First-principles data

| crystal | space group | method | ΔH$_{mix}$ relative to Ba$_{2}$GeP$_{2}$ (P21/c) and Ba$_{2}$SnP$_{2}$ (P21/c) [meV/atom] |
|---|---|---|---|
| Ba$_{8}$SnGe$_{3}$P$_{8}$ | P1, triclinic | r2SCAN | 4.397 |